Ge8Y3(017) surface in Immm by r²SCAN -> specific surface energy 0.84 J/m^2
BiCu2O4 in I41/a, (101) surface by r2SCAN+U+rVV10 (remark: may be polar) -> specific surface energy 1.27 J/m^2
Hf2O10P2(100) surface in Cmce by r²SCAN -> specific surface energy 0.71 J/m^2
V4O7 in P-1, (001) surface by r²SCAN -> specific surface energy 1.12 J/m^2
TaNb11Si11B in Cm, (10-1) surface by r²SCAN -> specific surface energy 1.80 J/m^2
F6LuTl(11-23) surface in R-3 by r²SCAN -> specific surface energy 0.50 J/m^2
CuDyO2(10-10) surface in P63/mmc by r²SCAN -> specific surface energy 0.89 J/m^2
CoGaZn3(21-31) surface in R-3m, spin-unpolarized by r²SCAN (remark: may be polar) -> specific surface energy 1.46 J/m^2
defect chalcopyrite In2Se4Zn(101) surface by r2SCAN+rVV10 (remark: may be polar) -> specific surface energy 0.58 J/m^2
N2WZn(0001) surface in P63/mmc by r²SCAN (remark: may be polar) -> specific surface energy 1.89 J/m^2
Ti6C2N in P42/mnm, (211) surface by r²SCAN -> specific surface energy 2.75 J/m^2
Ca3Pt2(20-3) surface in C2/m by r²SCAN -> specific surface energy 0.59 J/m^2
AgCuPd2(001) surface in P4/mmm by r2SCAN+rVV10 -> specific surface energy 1.73 J/m^2
Hf2Sb in I4/mmm, (112) surface by r²SCAN -> specific surface energy 1.39 J/m^2
CN2Ta2Ti(20-21) surface in P63/mmc by r²SCAN -> specific surface energy 2.63 J/m^2
CoOs3Si6 in P-4c2, (102) surface by r²SCAN -> specific surface energy 1.62 J/m^2